Calculated properties

| formula | space group | case | theory | formation energy [eV/atom] |
|---|---|---|---|---|
| SrB₂TeO₆ | #2 | spin-restricted | r2SCAN meta-GGA | -2.3 |